Computed values

NaBeSb (P63/mmc), at 600 K by r²SCAN → 100 × F_cubic/F_harmonic at classical thermal displacements 26, percentage contribution of four-phonon processes to the scattering of heat-carrying phonons 37, percentage contribution of tunneling to thermal conductivity 3
Cs2Tl3Br5 (C2/m) by r2SCAN+rVV10 (remark: has imaginary modes; without LO-TO splitting) → highest Γ-point phonon frequency 103 cm^-1